Computed values

| Compound | Symmetry | Case | Theory | Remark | Result |
|---|---|---|---|---|---|
| Sc2Zn | Pnma | (100) surface, 12.3 Å thick layer | r2SCAN-L | doubtful: it includes the strain energy of another functional's geometry | γ_surf 1.51 J m⁻² |
| PtNiCu2Al6 | Cm | - | r2SCAN meta-GGA | - | unit cell dimension a 12.23 Å; b 4.138 Å; cell parameter along the c axis 7.178 Å; density 6.124 g cm⁻³; average distance from each atom to its closest neighbor 2.437 Å; lattice parameter β (conventional cell) 125.9 ° |
| V5Al3 | I-4m2 | (100) surface, 3.7 Å film | HSE06 hybrid DFT | doubtful: it includes the strain energy of another functional's geometry | γ_surf 2.38 J m⁻² |
| Ni9Ge2As | P4/mmm | neutral V_As, 48-atom simulation cell, with respect to the elemental phases | r2SCAN meta-GGA | - | defect formation energy 2.22 eV |
| ordered Mg0.75Cd0.25Se | P-43m | Sb_Se, 1 out of 16 | r2SCAN meta-GGA | - | net magnetic moment of the simulation cell (spin only) 1 μ_B; max. atomic spin moment m_s 0.316 μ_B |
| SrCaMgP2 | - | (110) film, about 8 Å thick (on the ordered crystal's own axes), with Cd for the outermost Ca | HISS | - | IP 4.37 eV |
| Mg4RhAu2Ag | R-3m | Cd_Mg (next to 3 Ag, 4 Au, 6 Mg and 1 Rh), 1 out of 16 | MS0 | doubtful: it includes the strain energy of another functional's geometry | ΔE_sub 0.78 eV |
| wurtz-stannite MgCu2SiSe4 | - | - | rev-vdW-DF2 | - | calculated max. energy gap near E_F 0.876 eV; calculated ε(lowest unoccupied) − ε(highest occupied) 0.876 eV |